CH3-functionalized a-SiO2 with 4.1 Si-CH3 sites per nm², O atom (in a molecule with no bond to the surface; bonded to C and Si; one of 3 alike) of intact adsorbed Si(nPr)(OMe)3, coverage 0.69 per nm²; PBEsol ΔSCF on r2SCAN+rVV10 geometries (remark: its lab check passed, but had no case like this; one small patch, and a learned potential made the glass); core-level O 1s binding energy (from the vacuum level of the adsorbate-free surface, calibrated to one measured line) 537.20 eV; core-level O 1s binding-energy shift (relative to the substrate's own line) -0.11 eV
amorphous Al2O3 on amorphous Si3N4, mean line of the regular Si atoms inside the amorphous Si3N4 in a stack; r2SCAN ΔSCF on HSE06 geometries (remark: one small model of the interface); core-level Si 2p binding energy (from the valence band maximum of amorphous Si3N4, calibrated to one measured line) 100.96 eV
gas-phase protolysis Si(CH3)3(N(CH3)2) + HCOOH → Si(CH3)2(N(CH3)2)(OCHO) + CH4; ωB97M-V//ωB97X-D3(BJ) (remark: this method missed its lab check on activation energies); activation enthalpy at 298 K (from separated reactants, singlet path) 147.8 kJ/mol
bixbyite In2O3 (Ia-3, cubic), substitutional Sc on the In site, charge +1, spin 1/2, on the In site with 6 O at a mean 2.19 Å, about C1 symmetry, nucleus: In with 5 O at 2.08 to 2.19 Å, 2.52 Å from the atom with the most spin; DFT-HSE06; quadrupole coupling eQVzz/h of ¹¹⁵In -127 MHz; field-gradient asymmetry η 0.64; net spin on the atom (in its Voronoi cell) -0.007 electrons; net s spin on the atom (in its PAW sphere) -0.010 electrons; net p spin on the atom (in its PAW sphere) -0.009 electrons; net d spin on the atom (in its PAW sphere) 0.008 electrons
SiCl2 adsorbed on a free monolayer of MoS2, coverage 0.72 per nm², intact; r2SCAN+rVV10; deformation energy of the surface 0.01 eV; deformation energy of the adsorbate 0.01 eV; interaction energy of the deformed adsorbate and surface -0.53 eV; nonlocal dispersion term of the adsorption energy -0.28 eV; zero-point energy change on adsorption 0.02 eV; highest harmonic wavenumber of the adsorbate 471 cm-1
HfNiAl (P-62m, hexagonal), r2SCAN structure; r2SCAN+SOC; ballistic conductance per area (across the (0001) plane) 0.595 ×10¹⁵ S/m²; ballistic conductance per area (across the (10-10) plane) 0.122 ×10¹⁵ S/m²; ballistic conductance per area (across the (11-20) plane) 0.121 ×10¹⁵ S/m²; ballistic conductance per area (across the (10-11) plane) 0.526 ×10¹⁵ S/m²
gaseous Ga(EtCp)Me⁺, singlet, cation of: (ethylcyclopentadienyl)(methyl)gallium; ωB97X-D3(BJ); Hirshfeld charge on the Ga atom 0.59 e; Hirshfeld charge on the ethylcyclopentadienyl ligand 0.37 e; Hirshfeld charge on the methyl ligand 0.04 e
amorphous Ga-Zn oxide (Ga:Zn = 1:1), Zn atom (bonded to 4 O at 1.93 to 2.20 Å), defect-free, quenched sample 2; DFT-r2SCAN (remark: such values missed their lab check; a learned potential made the glass); quadrupole coupling C_Q of ⁶⁷Zn 23.6 MHz; field-gradient asymmetry η 0.38